First-principles data

Q: What does r²SCAN+U give for Ni3O4Zn in I4/mmm, tetragonal?
A: The magnetic moment per atom is 0.00 μ_B/atom.

Q: What does r²SCAN+U give for KNi2O6Sr2 in P1, triclinic?
A: The enthalpy of formation is -1.84 eV/atom.

Task: estimate the r²SCAN+rVV10 result for CO2Si2 in C2, monoclinic.
Answer: volume per atom 11.3 Å³/atom

Q: What does DFT (r2SCAN) give for CuLaN2Zr in Pm, monoclinic?
A: The volume per atom is 14.3 Å³/atom.

Q: What does r²SCAN+U give for Ba2SrY2Cu2PtO10 in C2/m?
A: The density ρ is 6.73 g/cm^3 and the E_hull (compound itself excluded from the hull) is -7 meV/atom.

Task: estimate the DFT (r2SCAN) result for CaCoMgS4Sn in P21/m, monoclinic.
Answer: volume per atom 22.6 Å³/atom

Task: estimate the DFT (r2SCAN) result for Mn5Al2Si3 in P4/mmm.
Answer: volume per atom 14.0 Å³/atom

Task: estimate the DFT (r2SCAN) result for Co2CuGe3 in Pnma.
Answer: density ρ 8.21 g/cm^3, E_hull (compound itself excluded from the hull) 58 meV/atom, cohesive energy 4.18 eV/atom and density of states at the Fermi level 0.32 per eV per atom